DFT results

| Compound | System | Functional | Isotropic hyperfine interaction with the oxygen-17 nucleus [MHz] | Axial component of the ¹⁷O hyperfine tensor, (A∥ − A_iso)/2 [MHz] | C_Q(¹⁷O) [MHz] | Spin density integrated over the atom's Voronoi cell [electrons] |
|---|---|---|---|---|---|---|
| alpha-quartz silicon dioxide | Hf_Si–S_O, charge +1, spin 1/2, about C1 symmetry, nucleus: O with 2 Si at 1.60 to 1.62 Å, 3.05 Å from the atom with the most spin, the lower in isotropic coupling's size of 2 such | DD-PBE0 on HSE06 geometries | -3.00 | -3.54 | -5.44 | 0.019 |